Computed values

r2SCAN+rVV10 gives ordered CdTe₀.₈₇₅S₀.₁₂₅ (No. 111) a calculated band gap of 1.1 eV.